DFT results

## Na6PBi [P-6m2, #187]
DFT (PBEsol) results
volume per atom: 26.8 Å³/atom